DFT results

CaWF$_{6}$ (Fm-3m, No. 225) / LDA / bulk modulus 79 GPa
Mn$_{5}$Os (Cmmm, No. 65) / GGA-PBEsol (remark: doubtful) / bulk modulus 180 GPa
Ta7Mo (Cmmm) / EAM (force field) / bulk modulus 200 GPa
KGaPH (P3m1) / GGA-PBEsol / bulk modulus 39 GPa
GaAl$_{4}$P$_{5}$ (I-4, No. 82) / GFN1-xTB (tight binding) / bulk modulus 64 GPa
Nb$_{2}$V$_{3}$Al (R-3m, No. 166) / PET-OMat-S (machine-learned potential) / bulk modulus 168 GPa
Au4In3GaO8 (P-3m1) / PET-MAD-S 1.6 (machine-learned potential) / bulk modulus 145 GPa
ScMoN$_{3}$ (Cmcm, No. 63) / GGA-PBEsol / bulk modulus 168 GPa
HfZrAg2 (P4mm) / GGA-PBEsol / bulk modulus 127 GPa
KNa$_{2}$Sb (R3m, No. 160) / PET-MAD-S 1.6 (machine-learned potential) / bulk modulus 12 GPa
NaLi$_{2}$TaO$_{4}$ (C2/m, No. 12) / GGA-PBEsol / bulk modulus 53 GPa
SrNiGe3 (I4mm) / GGA-PBEsol / bulk modulus 85 GPa
HfPdZn2 (F-43m) / MACE-MPA-0 (machine-learned potential) / bulk modulus 126 GPa
ScTa$_{2}$Al$_{4}$ (I4/mmm, No. 139) / SevenNet-0 (machine-learned potential) / bulk modulus 119 GPa
Mg$_{3}$Hf$_{2}$Zr$_{4}$In$_{3}$ (P-1, No. 2) / PET-OMAD-S (machine-learned potential) / bulk modulus 82 GPa
SrFeRhP$_{2}$ (I-4m2, No. 119) / GGA-PBEsol / bulk modulus 97 GPa